First-principles data

NaLi₅MgTe₄ (#160)
functional: hybrid DFT (HSE06)
calculated minimum direct band gap: 2.01 eV